compound, symmetry, case, theory, remark, result
"Sc- and W-codoped o-Hf0.5Zr0.5O2 (Pca2₁), Sc at 6.25% and W at 3.12% of the cation sublattice", -, "stress-free, single Zr15Hf14Sc2WO64 special quasirandom structure, collective polarization reversal through the Pbcm intermediate with oxygen crossing the cation planes", r2SCAN+rVV10, this method missed its lab check; real films switch at far lower fields, "intrinsic coercive field from the maximum slope of the switching path, forward 15.7 MV/cm; ideal coercive field from the steepest point of the switching energy profile, backward 15.7 MV/cm"
amorphous gallium zinc oxide with an atomic Ga:Zn ratio of 1:1, -, "Ga atom (bonded to 4 O at 1.81 to 1.97 Å), melt-quench model no. 8, without defects", r2SCAN with semicore states, such values missed their lab check; a learned potential made the glass, C_Q (e²qQ/h) of ⁷¹Ga -22.3 MHz
amorphous In-Ga oxide (In:Ga = 1:1), -, "In atom (neighbours O at 2.07, 2.15, 2.18, 2.20, 2.27 and 2.28 Å; nearest metal Ga at 3.20 Å; 6.24 Å from the defect) at an O vacancy holding one H (charge 0; as H on metal; the missing O was bonded to 3 In and 1 Ga; nearest metals Ga at 2.1 Å, In at 2.5 Å, In at 2.7 Å, In at 3.2 Å and In at 3.2 Å)", HSE06 on r2SCAN geometries, a learned potential made the glass; this form is never the stable one in HSE06, l = 0 component of the spin population in the atom's PAW augmentation sphere 0.003 electrons; p component of the local spin magnetization in the PAW sphere 0.001 electrons; d contribution to the atomic spin moment inside the PAW sphere 0.000 electrons
(0001)-oriented hexagonal La2O3 with a hydroxylated surface carrying 10.0 OH sites per nm², -, "O atom (in C2H6AlO; bonded to H and Al, and to La of the surface; accepting 2 H bonds from O) of the adsorbed product of the step O-AlEt2* + H2O → O-AlEt(OH)* + C2H6 (earlier: AlEt3 monomer binds at O-H and loses Et as C2H6), adsorbed at an areal density of 0.83/nm²", r2SCAN ΔSCF on r2SCAN+rVV10 geometries, "not checked against measurements; one of several forms of this termination; the surface is metastable, as it has a lower form; the product may have lower forms", initial-state contribution to the O 1s core-level shift relative to O bonded to 2 H in gas-phase H2O -1.29 eV
amorphous gallium zinc oxide with an atomic Ga:Zn ratio of 5:1, -, "Zn atom (bonded to 4 O; to 3 O without the defect; 3.86 Å from the defect) at an O vacancy holding one H (charge -1; as H on metal; the missing O was bonded to 3 Ga; nearest metals Ga at 1.5 Å, Ga at 1.5 Å, Ga at 1.8 Å, Ga at 3.3 Å and Ga at 3.5 Å)", HSE06 on r2SCAN geometries, such values missed their lab check; a learned potential made the glass; metals trap two of the electrons, C_Q(⁶⁷Zn) 30.4 MHz
the gas-phase protolysis Ta(CH3)3Cl2 + CH3CH2OH → Ta(CH3CH2O)(CH3)3Cl + HCl, -, -, ωB97X-D3(BJ), -, entropy of the singlet transition state relative to the separated reactants at 298 K and 1 bar -182.2 J/(mol K); ΔZPVE from the separated reactants to the singlet TS -5.4 kJ/mol
oxygen-vacancy–hydrogen complex near the interface of a-Al2O3-capped β-Ga2O3(-201), -, "β-Ga2O3, d = 3.3 Å from interface 1", r²SCAN, one site in one model; not checked against measurements, binding energy (positive if bound) relative to interstitial H 4.3 Å into the β-Ga2O3 (Fermi level at mid-gap of β-Ga2O3) -0.09 eV; binding energy (positive if bound) relative to interstitial H 4.3 Å into the β-Ga2O3 (Fermi level at the CBM of β-Ga2O3) 1.15 eV
InGaZnO4, P2/m, "interstitial O next to interstitial O, with its cations ordered, net spin 1 μB at charge +1 and 0 μB at charge 0", HSE, one charge is never the lowest (negative U); the pair isn't bound at some charges, (1+/0) thermodynamic transition level above the valence band edge 0.74 eV; (1+/0) thermodynamic transition level below the conduction band edge 2.28 eV
"gas-phase protolysis of the Ru–Cp bond in Ru(C2H5)Cp(CO)2 by HBr, giving Ru(C2H5)Br(CO)2 + CpH", -, -, ωB97M-V//ωB97X-D3(BJ), this method missed its lab check on transition metals' reaction enthalpies, "ΔrH(298 K) 88.9 kJ/mol; ΔrG(100 °C, 1 bar) 73.6 kJ/mol; ΔrG(200 °C, 1 bar) 69.5 kJ/mol; ΔrG(300 °C, 1 bar) 65.6 kJ/mol; ΔrG(400 °C, 1 bar) 61.7 kJ/mol"
T-phase (P42/nmc) HfO2 (101) film with 5 layers of metal ions and vacuum on both sides, -, "top and bottom surfaces each with 1 NH3 added per 45 Å², Miller indices of the 3.6 × 3.6 × 5.2 Å cell", PBEsol on r2SCAN+rVV10 geometries, not checked against measurements; the bare film is only metastable; it may have no barrier to the lower form; only metastable, E_ads per NH3 on the clean slab (negative if exothermic) -1.340 eV
hexagonal dipalladium silicide (Pd2Si), P-62m, "Be dopant on a Pd site, most favorable crystallographically distinct site, rich conditions limited only by the pure elements or spontaneous vacancies, no other intermetallics or compounds included", r²SCAN, not checked against measurements, dissolution energy of Be from bulk Be (Pd-rich) 1.11 eV; dissolution energy of Be from bulk Be (Si-rich) 0.08 eV
"hydroxylated rutile SnO2(110), with 4.7 terminal OH and 4.7 bridging OH per nm²", -, "surface O atom (bonded to H and Sn, and to Ga of the adsorbate; donating an H bond to O; 0.1 Å above the adsorbate-free surface's top heavy atom) beside the adsorbed product of the step O-GaEt2* + H2O → O-GaEt(OH)* + C2H6 (earlier: GaEt3 binds at O-H and loses Et as C2H6), coverage 0.78 per nm²", r2SCAN+rVV10, the product may have lower forms, d(O–H) 0.98 Å; d(O–Sn) 2.10 Å; bond length between surface O and adsorbate Ga 1.95 Å; H···acceptor distance of the hydrogen bond donated to O 2.02 Å
Mo at the Σ9 (221)[1-10] symmetric tilt grain boundary in fcc Rh, -, "substituting for Rh, 1.15 solute atoms per nm²", PBEsol + Landauer transport, the same calculation in r2SCAN missed its lab check on pure metals' clean boundaries; may not be converged, "additional specific resistance due to the solute 0.045 fΩ m²; area-specific resistance 0.453 fΩ m²; mean electron reflection probability 50.4 %; area-normalised Landauer conductance, G/A 1.114 ×10¹⁵ S/m²"
V_N–H complex near the HfO2/GaN(0001) interface, -, 1.5 Å into the GaN from its (0001) gallium-face interface with HfO2 (interface 1), HISS, one site in one model; the defect moves or rebonds away from this site; includes a wider rearrangement of the stack; not checked against measurements, "binding energy Eb referenced to an isolated H atom, positive for a bound state, with the defect charge unchanged at +1 0.46 eV"
reaction HF* → F* + H* on Ru/Si-terminated CsCl-type RuSi(110) precovered with 10.3 F per nm², -, cell cross-section 0.97 nm^2, harmonic transition-state theory on rev-vdW-DF2, "this method missed its lab check on clean surfaces' barriers; the layer has a lower arrangement that the search missed; the barrier may be too high, as the path starts above the reactants' lowest state; the surface itself rearranges; counts from the reactant's rearranged layer; the top may be too high, as its layer is in a higher form than the reactant's; the search may have missed a lower arrangement of the layer; may include a further rebuilding of the surface; the layer is metastable; a lower path, on which other bonds change too, may exist", "log10 γ (reaction probability per gas-phase collision with the surface, no blocking by the layer, 300 °C) -12.9"
aqueous-phase [CrO2(C6H7O7)(OH)], -, "tetrahedral, singlet, ligand bound by 1 alcohol O, protonated at carboxyl O ×3; ligand, in any protonation state: citrate", B3LYP-D4/C-PCM with no outer waters, -, largest harmonic wavenumber 3726 cm⁻¹
perovskite phase of GdScO3, -, "(111) film, -2% epitaxial strain, P21/c structure", HSE06 on r2SCAN+rVV10 geometries, not checked against measurements; 4f levels left out, computed band gap Eg 6.18 eV
MoO2(acac)2 on Mo(321) bearing 7.8 H per square nanometre, -, "1.67 nm² cell, acac: acetylacetonate", optB88-vdW//rev-vdW-DF2, the same calculation in rev-vdW-DF2 missed its lab check on clean surfaces, "surface binding energy of the adsorbate, Eb (negative if bound) -6.07 eV"
amorphous indium gallium zinc oxide with an atomic ratio of In:Ga:Zn = 1:3:6, -, O atom (of those within 4 Å) whose 1s level changes most at an O vacancy (charge 0), HSE06 ΔSCF on r2SCAN geometries, not checked against measurements; a learned potential made the glass; some sites may ionize in a larger cell; some sites include a lasting rearrangement of the glass, "O 1s core-level binding energy shift relative to the O average in the defect-free film, averaged over the 9 sites bonded to 1 Ga and 3 Zn 0.06 eV; mean O 1s binding energy of the 5 sites bound to 1 In, 1 Ga and 2 Zn minus that of all O atoms in the defect-free film 0.12 eV; O 1s core-level binding energy shift relative to the O average in the defect-free film, averaged over the 3 sites bonded to 1 In and 3 Zn -0.29 eV"
amorphous indium zinc oxide with an atomic In:Zn ratio of 1:2, -, "In atom (bonded to 4 O; to 5 O without the defect; 2.76 Å from the defect) at an O vacancy (charge +2; the missing O was bonded to 1 In and 3 Zn; nearest metals Zn at 2.0 Å, Zn at 2.1 Å, Zn at 2.5 Å, In at 2.8 Å and In at 2.9 Å)", r²SCAN, "not checked against measurements; a learned potential made the glass; includes a lasting rearrangement of the glass; without the cell's charged background, about 0.2 eV higher per unit of positive charge; with the core hole its sign may differ", initial-state ΔBE(In 1s) vs. the In mean in the defect-free film 0.66 eV; change in the atom's initial-state In 1s binding energy on introducing the defect 0.50 eV
(2×1)-reconstructed Si(100) carrying one F on every dimer atom, -, "etch step F(g) → F (on its neighbour Si), with the surface's Si-Si parted (the first reaction of F• near the C-Si back bond of (*Si)2CF2; once the site has reacted with 1 F2; C in place of the reacting Si atom), 1.18 nm^2 surface supercell", rev-vdW-DF2//r2SCAN+rVV10, not checked against measurements; the path was followed in a higher electronic state, E(product) − E(separated reactants) -3.50 eV
otherwise H-covered 4H-SiC(0001), -, "reaction H(g) + SiH2Cl* → SiH2* + HCl(g) (abstraction by a radical) at a surface Si atom, a neighbouring Si bears H, 0.98 nm² cell", ωB97M-V//r2SCAN+rVV10, not checked against measurements, E_ads before reaction (negative = bound) 0.03 eV; E_rxn (separated products vs. separated reactants) -0.08 eV; energy change from separated reactants to products still adsorbed on the surface -0.20 eV; desorption energy of the volatile product 0.12 eV
"AbC CbA-derived SnSSe/HfSe2 bilayer with the upper SnSSe layer translated by 7/12 of the long diagonal, S-Sn-Se from the bottom", -, "AbC AcB at 1/3, sites lettered bottom first, anions capitalized, common strained lattice", r2SCAN+rVV10, not checked against measurements, ΔE vs. AbC AcB stacking 14.89 meV per unit cell; vertical distance between the nearest atomic planes of adjacent layers 3.188 Å; electrostatic potential of the top vacuum region relative to the bottom one 232.9 mV
amorphous indium gallium zinc oxide with an atomic ratio of In:Ga:Zn = 1:1:2, -, "Zn atom (bonded to 4 O; 2.88 Å from the defect) at interstitial H (charge +1; as a hydroxyl; nearest metals In at 2.7 Å, In at 2.8 Å, Zn at 2.9 Å, Zn at 2.9 Å and Ga at 3.1 Å)", r²SCAN, such values missed their lab check; a learned potential made the glass, C_Q(⁶⁷Zn) 29.5 MHz; asymmetry ηQ of the quadrupole coupling tensor 0.47